Calculated properties

Formula & Space group & System & Theory & Remark & Highest Γ-point phonon frequency [cm⁻¹] \\
\hline
Heusler Fe2GeMn & - & - & GGA-PBEsol & without LO-TO splitting & 275 \\
hexagonal SeTe2 & P63mc, hexagonal & pressurized to 1.5 GPa & LDA & without LO-TO splitting & 205 \\
hexagonal Al3Ga2NiSc3 & P-62m, hexagonal & - & PET-OMat-S (machine-learned potential) & without LO-TO splitting & 354 \\
orthorhombic Ge4LuTa & Amm2, orthorhombic & - & GGA-PBEsol & doubtful: it relaxed to a cell whose proportions differ from the given one's by over 8%; without LO-TO splitting & 238 \\
K4H2ClBr & P2/m & -3% biaxial strain in the (001) plane & PBEsol+D3 & without LO-TO splitting & 654 \\
monoclinic Ag2Al2Cu3 & C2/m, monoclinic & uniaxial [001] strain of -1% & GGA-PBEsol & without LO-TO splitting & 280 \\
tetragonal AgI4Li2Na & I-42m, tetragonal & uniaxial [110] strain of -3% & r²SCAN & without LO-TO splitting & 285 \\
cubic CdSr4 & Pm-3m, cubic & - & vdW-DF2 & without LO-TO splitting & 141 \\
rhombohedral Cu2SeTe2 & R-3m, rhombohedral & - & PET-MAD-S 1.6 (machine-learned potential) & without LO-TO splitting & 155 \\
monoclinic AgI4Rb2Tl & P2/m, monoclinic & with the lattice vectors of Rb2KTlI4 & r²SCAN & without LO-TO splitting & 115 \\
hexagonal CoMo3Rh2 & P-6m2, hexagonal & - & HSE06 & doubtful: the run may have ended in a false, metastable or unconverged electronic or spin state; without LO-TO splitting & 348 \\
Zr2AuZn & P4/mmm & - & PET-OMat-S (machine-learned potential) & without LO-TO splitting & 184 \\